1. MgPbSSe (space group P-6m2), (11-20) surface, 8.0 Å film: SCAN calculated lowest direct bandgap 1.931 eV
2. N1 Zr4, (110) thin film, ≈11 Å thick, Zr → Hf substitution at the outermost Zr sites: hybrid DFT (HSE06) work function Φ 3.17 eV
3. GeSi3 (space group Pmmn), neutral Si vacancy (next to 1 Ge and 3 Si), 32-atom cell: DFT (r2SCAN) mean radial shift ⟨Δr⟩ of the defect's first neighbours (negative if inward) -0.120 Å, largest atomic shift in the host crystal 0.187 Å
4. N4 V3 W3 (space group P4mm, tetragonal), (110) surface, 6.1 Å thick layer: MS-B86bl (remark: doubtful: it includes the strain energy of another functional's geometry) E_surf 1.79 J m⁻²
5. Ti2RhC (space group R-3m), S substituting for C, 1 in 7: HSE12s mean density of states in a window of roughly ±0.4 eV centred on EF 0.420 states/eV per atom
6. O3 Si1 Zn1 (space group Pnc2, orthorhombic), (010) surface, 10.8 Å thick layer: hybrid DFT (HSE06) E_surf 0.76 J m⁻²
7. Ge5 Sn1 (space group P3m1, trigonal), V_Ge⁰ center (site 2 of 10), 48-atom supercell: DFT-PBEsol calculated occupied-unoccupied gap 0.000 eV
8. Ge2 In1 Mg1 Pd8 Pt2 (space group I4/mmm, tetragonal): DFT-PBEsol volume per atom 15.7 Å³/atom